Within r²SCAN+rVV10, NbSe2ICl (P-1, #2) is found to have an interlayer sliding barrier of 3.04 meV/Å² and an interlayer slip barrier (harder-to-shear interface if there are two) of 3.04 meV/Å². AgAu3O4 (C2/m, #12) was studied in vdW-DF3-opt2, where its interlayer sliding barrier equals 1.55 meV/Å² and its interlayer slip barrier (harder-to-shear interface if there are two) equals 1.55 meV/Å². Within r²SCAN+rVV10, LaIrI (P-3m1) is found to have an interlayer sliding barrier of 1.29 meV/Å² and an interlayer slip barrier (harder-to-shear interface if there are two) of 1.29 meV/Å².